Formula & System & Functional & Remark & Result \\
\hline
α-cristobalite SiO2(101) surface with 4.9 single silanol groups per nm² & Ti atom (in C3H11HfO6Ti; bonded to 4 O) of the adsorbed product of the step Hf-O-H* + Ti(OMe)4 → Hf-O-Ti(OMe)3* + MeOH (earlier: HfCl4 binds at O-H and loses Cl as HCl, then H2O replaces the grafted group's Cl with OH, releasing HCl (three times)), coverage 0.61 per nm² & r2SCAN+rVV10 & the product may have lower forms & shortest bond length Ti-O 1.77 Å; longest bond length Ti-O 1.90 Å; height above the adsorbate-free surface's top heavy atom 2.6 Å \\
O-terminated TiN(111) (1 ML of O on the sites of the next N layer, with H on one third of the O atoms) & surface Ti atom (bonded to 2 O and 3 N, and to O of the adsorbate; 1.2 Å below the adsorbate-free surface's top heavy atom; one of 2 alike) beside reacted O3 (split into O (on Ti) and O2 (on Ti)), coverage 1.08 per nm² & r2SCAN+rVV10 & an idealized termination; other products may be lower & shortest bond length Ti-O 2.03 Å; longest bond length Ti-O 2.05 Å; shortest bond length Ti-N 2.05 Å; longest bond length Ti-N 2.08 Å; bond length Ti-O (to the adsorbate) 2.05 Å \\
OH-terminated anatase TiO2(001) (4.7 terminal OH nm⁻²) & surface Ti atom (bonded to 6 O; 1.4 Å below the adsorbate-free surface's top heavy atom) beside the adsorbed product of the step O-Ti(OiPr)3* + H2O → O-Ti(OH)(OiPr)2* + iPrOH (earlier: Ti(OiPr)4 binds at O-H and loses OiPr as iPrOH), coverage 0.78 per nm² & r2SCAN+rVV10 & the real surface's full reconstruction is left out; the product may have lower forms & shortest bond length Ti-O 1.79 Å; longest bond length Ti-O 2.38 Å \\